bare hexagonal La2O3(0001), recoil ejection of O from the surface, PKA: outermost O with 3 O–La bonds to the surface, E_PKA = 10.56 eV, direction: outward normal, cell: 1.20 nm², temperature: 0 K, one trajectory
functional: r2SCAN molecular dynamics
F_restoring on O at t = 4.83 fs: 2.56 eV/Å
F_restoring on O at t = 9.97 fs: 4.24 eV/Å
F_restoring on O at t = 14.81 fs: 4.43 eV/Å
F_restoring on O at t = 21.71 fs: 2.86 eV/Å
F_restoring on O at t = 30.02 fs: 1.26 eV/Å
F_restoring on O at t = 37.79 fs: 1.03 eV/Å

(111) surface of aluminum, initially bare, with 10.9 oxygen atoms added per square nanometer, recoil ejection of O from the surface, O atom 0.02 Å below the topmost atom, with 3 O-Al bonds to the surface, 10.81 eV recoil along the outward surface normal, 0.83 nm² cell, 0 K, single trajectory
functional: r2SCAN molecular dynamics
F_restoring on O at t = 4.82 fs: 4.90 eV/Å
F_restoring on O at t = 10.29 fs: 5.81 eV/Å
F_restoring on O at t = 15.91 fs: 4.10 eV/Å
F_restoring on O at t = 24.4 fs: 1.77 eV/Å
F_restoring on O at t = 34.61 fs: 1.19 eV/Å
F_restoring on O at t = 44.48 fs: 0.80 eV/Å

bare (010) surface of β-Ga2O3 in a reconstructed form, recoil ejection of O from the surface, O atom 1.53 Å below the topmost atom, with 3 O-Ga bonds to the surface, 8.658 eV recoil along the outward surface normal, 1.37 nm² cell, 0 K, single trajectory
functional: r2SCAN molecular dynamics
F_restoring on O at t = 5.49 fs: 7.36 eV/Å
F_restoring on O at t = 12.27 fs: 4.97 eV/Å
F_restoring on O at t = 21.73 fs: 1.90 eV/Å
F_restoring on O at t = 36.92 fs: 1.00 eV/Å
F_restoring on O at t = 56.79 fs: 0.37 eV/Å
F_restoring on O at t = 77.79 fs: 0.35 eV/Å